Computed values

Calculations on C18H12N2O2Pt [P21/c] with r²SCAN+rVV10 yield a cohesive energy per atom with spin-orbit coupling (SOC) of 5.44 eV per atom. Calculations on YTiIrO6 [C2/c] with r2SCAN yield a cohesive energy per atom with spin-orbit coupling (SOC) of 6.07 eV per atom. Calculations on K2OsO3 [P63/m] with r2SCAN yield a cohesive energy per atom with spin-orbit coupling (SOC) of 4.43 eV per atom. Calculations on the La-Ir-Al compound La5Ir3Al2 [I213] with r2SCAN yield a cohesive energy per atom with spin-orbit coupling (SOC) of 5.32 eV per atom. Calculations on KIrZnH6 [P312] with r2SCAN yield a cohesive energy per atom with spin-orbit coupling (SOC) of 2.81 eV per atom. Calculations on copper platinum fluoride (CuPtF6) [P-1] with r2SCAN yield a cohesive energy per atom with spin-orbit coupling (SOC) of 3.46 eV per atom. With r2SCAN, we obtain for Na7Ta(SO4)6 [R-3] a cohesive energy per atom with spin-orbit coupling (SOC) of 4.59 eV per atom. Calculations on Hf(P2S6)2 [I41/a] with r2SCAN yield a cohesive energy per atom with spin-orbit coupling (SOC) of 3.73 eV per atom. With r²SCAN+rVV10, we obtain for C18H16N2PtS2 [Cc] a cohesive energy per atom with spin-orbit coupling (SOC) of 5.09 eV per atom. Calculations on WP4O13 [P-1] with r²SCAN+rVV10 yield a cohesive energy per atom with spin-orbit coupling (SOC) of 5.46 eV per atom. Calculations on Hf2ON2 [C2/m] with r2SCAN yield a cohesive energy per atom with spin-orbit coupling (SOC) of 7.29 eV per atom. With r²SCAN+rVV10, we obtain for tantalum pentafluoride (TaF5) [Cc] a cohesive energy per atom with spin-orbit coupling (SOC) of 5.47 eV per atom. Calculations on rubidium osmium fluoride (Rb2OsF6) [I4/mmm] with r2SCAN yield a cohesive energy per atom with spin-orbit coupling (SOC) of 4.11 eV per atom. With r2SCAN, we obtain for lithium copper hafnium oxide (Li2CuHfO4) [I-4m2] a cohesive energy per atom with spin-orbit coupling (SOC) of 5.44 eV per atom. Calculations on potassium lithium tungsten sulfide (KLiWS4) [P21/m] with r²SCAN+rVV10 yield a cohesive energy per atom with spin-orbit coupling (SOC) of 4.27 eV per atom. With r2SCAN, we obtain for CaTaO2N [I4/mcm] a cohesive energy per atom with spin-orbit coupling (SOC) of 6.64 eV per atom.